DFT results

Mo1 S4 V1 (#8), 2D form, 1 ML | r2SCAN+D3(BJ) | workfunction 6.1 eV
IrRh2Zn (I-4m2), (100) surface, 7.6 Å film | r2SCAN+SOC | workfunction 4.9 eV
Al1 Ca2 Si1(010) slab (#38), 11.1 Å thin film | DFT-r2SCAN (remark: doubtful: the smearing may have much effect on the result) | workfunction 3.4 eV
Al1 Sn2 Ti5(100) slab (#140), 10.5 Å thin film | DFT-PBEsol | workfunction 4.3 eV
Al1 Ga2 La4(10-11) slab (#166), 13.3 Å thin film | DFT-HSE06 | workfunction 2.7 eV
Ag2 Au1 In2 Pd2(100) slab (#12), 9.1 Å thin film | DFT-r2SCAN | workfunction 4.2 eV
In2 N1 Sc6(111) slab (#225), 20.6 Å thin film | DFT (LDA) | workfunction 4.0 eV
Zr2AgAl2 (P4/mbm), (100) surface, 16.6 Å film | DFT-PBEsol | workfunction 3.8 eV
Ag1 Ga1 Sc1, (100)-oriented film, ~9 Å thick ({11-20} of the parent hexagonal lattice), outermost Ag replaced by Pd | DFT-HSE06 | workfunction 4.3 eV
ScPd2Sn (P63/mmc), (10-10) surface, 3.9 Å film | DFT-PBEsol | workfunction 4.0 eV
Mn1 Si2, (001)-oriented film, ca. 15 Å thick | PBEsol+SOC | workfunction 4.6 eV
La3Y2Au3, (001) film, about 11 Å thick (on the ordered crystal's own axes) | DFT (LDA) | workfunction 3.0 eV
Fe1 Mn1 Si2 Y1(100) slab (#119), 3.8 Å thin film | r2SCAN+SOC (remark: doubtful) | workfunction 3.8 eV
Rh1 Ru5 Ta6, (100)-oriented film, thickness ≈ 12 Å, indexed as {110} in the underlying tetragonal cell, Mn substituted for the outermost Ru | DFT-HSE06 (remark: doubtful) | workfunction 4.3 eV
Ge1 Hf1 Nb2(001) slab (#63), 6.1 Å thin film | DFT-PBEsol | workfunction 4.2 eV
C14 Laves phase Mg2Eu(10-10) slab, 5.4 Å thin film | DFT-HSE06 | workfunction 2.8 eV
Mg1 Mn1 P1(100) slab (#129), 7.4 Å thin film | DFT-PBEsol | workfunction 4.0 eV
Cu1 Pd3 Pt2(110) slab (#123), 7.8 Å thin film | optB88-vdW | workfunction 5.5 eV
Fe1 Mn5, (010)-oriented film, thickness ≈ 11 Å, Cr substituted for the outermost Mn | DFT-PBEsol (remark: doubtful) | workfunction 5.1 eV
In4 Pt1(101) slab (#125), 8.5 Å thin film | WC | workfunction 4.2 eV
Ru1 Ti1 V2(110) slab (#216), 10.6 Å thin film | r2SCAN+SOC | workfunction 4.5 eV
B12 U1(001) slab (#225), 7.4 Å thin film | DFT-HSE06 | workfunction 5.3 eV [measured: B12 U1 (Fm-3m): work function 2.96 eV (298 K)]
La3B2N4, (100) film, about 7 Å thick, with Ce for the outermost La | PBEsol+D3(BJ) | workfunction 2.8 eV
Rh3Pd (I4/mmm), (100) surface, 5.7 Å film | TASK | workfunction 4.6 eV